Simulation summary

Mo<sub>2</sub>S<sub>3</sub>Te, two-dimensional (2D) nanosheet, biaxial strain ε<sub>∥</sub> = +1.5% / PBEsol / CBM depth below vacuum: 4.12 eV
gallium telluride (GaTe), two-dimensional (2D) nanosheet / PBE / CBM depth below vacuum: 3.88 eV
tin monoxide (SnO), two-dimensional (2D) nanosheet / PBEsol / CBM depth below vacuum: 2.52 eV
Mo<sub>2</sub>Te<sub>3</sub>S, two-dimensional (2D) nanosheet / PBEsol (remark: doubtful) / CBM depth below vacuum: 4.11 eV
Hf<sub>3</sub>S<sub>4</sub>Se<sub>2</sub>, two-dimensional (2D) nanosheet, -0.5% in-plane uniaxial strain perpendicular to the shortest lattice vector / PBE / CBM depth below vacuum: 5.03 eV
molybdenum diselenide (MoSe<sub>2</sub>), two-dimensional (2D) nanosheet / PBEsol / CBM depth below vacuum: 3.79 eV
SnSc<sub>2</sub>Te<sub>4</sub>, two-dimensional (2D) nanosheet / HSE06 / CBM depth below vacuum: 4.43 eV
HfZrS4, sheet / HSE06@PBE / CBM depth below vacuum: 4.85 eV
lead selenide (PbSe), two-dimensional (2D) nanosheet, biaxial strain ε<sub>∥</sub> = +1.2% / r²SCAN / CBM depth below vacuum: 3.02 eV
WCrO6, sheet, +3% biaxial strain in its plane / PBEsol (remark: doubtful) / CBM depth below vacuum: 8.19 eV
BiSbTe<sub>3</sub>, two-dimensional (2D) nanosheet, biaxial strain ε<sub>∥</sub> = +1.5% / PBEsol / CBM depth below vacuum: 4.63 eV
PtSSe, two-dimensional (2D) nanosheet, biaxial strain ε<sub>∥</sub> = +1.2% / PBEsol (remark: doubtful) / CBM depth below vacuum: 4.59 eV
MoTe2, sheet / LDA / CBM depth below vacuum: 3.91 eV
GeSnS<sub>2</sub>Se<sub>2</sub>, two-dimensional (2D) nanosheet / PBEsol / CBM depth below vacuum: 5.50 eV
Ge2NBr, sheet / r²SCAN / CBM depth below vacuum: 4.18 eV
SbI3, sheet, -0.8% biaxial strain in its plane / PBEsol / CBM depth below vacuum: 3.87 eV